Task: estimate the r2SCAN+rVV10 result for the rubidium barium nitride RbBa3N (space group #194).
Answer: ΔE_f -0.32 eV atom⁻¹

Task: estimate the DFT (r2SCAN) result for the strontium platinum arsenide SrPtAs (space group #194).
Answer: ΔE_f -1.15 eV atom⁻¹

Task: estimate the DFT (r2SCAN) result for the hafnium zirconium antimonide HfZr4Sb4 (space group #63).
Answer: ΔE_f -0.72 eV atom⁻¹

Q: What does DFT (r2SCAN) give for GdNiBC (space group #129)?
A: The ΔE_f is -0.54 eV atom⁻¹.

Q: What does DFT-PBE give for the manganese iron phosphide MnFeP4 (space group #10)?
A: The ΔE_f is -0.51 eV atom⁻¹.

Task: estimate the r2SCAN+U result for BeMnSiO4 (space group #82).
Answer: ΔE_f -2.75 eV atom⁻¹

Q: What does DFT (r2SCAN) give for the cesium silver fluoride CsAg2F6 (space group #97)?
A: The ΔE_f is -1.69 eV atom⁻¹.

Task: estimate the r2SCAN+rVV10 result for the cesium magnesium antimonide CsMgSb (space group #129).
Answer: ΔE_f -0.76 eV atom⁻¹

Q: What does DFT-PBE give for NiSiP (space group #14)?
A: The ΔE_f is -0.35 eV atom⁻¹.

Task: estimate the DFT (r2SCAN) result for RhAsP (space group #14).
Answer: ΔE_f -0.67 eV atom⁻¹

Task: estimate the DFT (r2SCAN) result for the sodium lanthanum selenide NaLaSe2 (space group #166).
Answer: ΔE_f -2.02 eV atom⁻¹

Q: What does DFT (r2SCAN) give for the potassium beryllium silicide K6BeSi8 (space group #205)?
A: The ΔE_f is -0.06 eV atom⁻¹.

Task: estimate the DFT (r2SCAN) result for the titanium phosphide Ti3P (space group #223).
Answer: ΔE_f -0.61 eV atom⁻¹

Task: estimate the r2SCAN+U result for Mn2(SO3)(OH)2 (space group #62).
Answer: ΔE_f -1.59 eV atom⁻¹

Task: estimate the r2SCAN+U+rVV10 result for the rubidium cobalt chloride RbCoCl3 (space group #194).
Answer: ΔE_f -1.57 eV atom⁻¹

Task: estimate the r2SCAN+rVV10 result for In2Se2S (space group #8).
Answer: ΔE_f -0.69 eV atom⁻¹

Q: What does r2SCAN+rVV10 give for Sr2VWO6 (space group I4/m)?
A: The ΔE_f is -2.98 eV atom⁻¹.

Q: What does r2SCAN+U give for the magnesium manganese oxide Mg4MnO5 (space group #187)?
A: The ΔE_f is -2.78 eV atom⁻¹.

Task: estimate the DFT-PBE result for the Co-Rh compound Co3Rh (space group #194).
Answer: ΔE_f 0.02 eV atom⁻¹

Task: estimate the r2SCAN+U result for Cs2Cr2OF5 (space group #42).
Answer: ΔE_f -2.75 eV atom⁻¹

Q: What does r2SCAN+rVV10 give for EuCO3 (space group R3m)?
A: The ΔE_f is -2.42 eV atom⁻¹.

Q: What does r2SCAN+U give for the manganese palladium fluoride MnPdF6 (space group #148)?
A: The ΔE_f is -2.10 eV atom⁻¹.

Q: What does r2SCAN+D4 give for AuAsF8 (space group #2)?
A: The ΔE_f is -1.79 eV atom⁻¹.

Task: estimate the r2SCAN+rVV10 result for Nb2Br7F3 (space group #2).
Answer: ΔE_f -1.70 eV atom⁻¹

Q: What does HSEsol give for the lutetium indium nitride LuInN2 (space group #166)?
A: The ΔE_f is -0.92 eV atom⁻¹.

Task: estimate the DFT (r2SCAN) result for Sr7Fe2O11 (space group I4/mmm).
Answer: ΔE_f -2.64 eV atom⁻¹

Task: estimate the DFT (r2SCAN) result for the V-Mn-Fe-Al compound V2Mn2Fe5Al4 (space group #63).
Answer: ΔE_f -0.22 eV atom⁻¹

Q: What does DFT-PBE give for CsCrBr2Cl2 (space group #15)?
A: The ΔE_f is -1.31 eV atom⁻¹.

Task: estimate the r2SCAN+U result for the barium nickel fluoride BaNi2F6 (space group #62).
Answer: ΔE_f -2.93 eV atom⁻¹

Task: estimate the r2SCAN+rVV10 result for the thallium cadmium selenide Tl2Cd3Se4 (space group #164).
Answer: ΔE_f -0.57 eV atom⁻¹

Task: estimate the DFT (r2SCAN) result for Ruddlesden–Popper Sr3Ru2O7 (space group #139).
Answer: ΔE_f -2.23 eV atom⁻¹

Task: estimate the r2SCAN+rVV10 result for TlAlAs2O6 (space group #4).
Answer: ΔE_f -1.73 eV atom⁻¹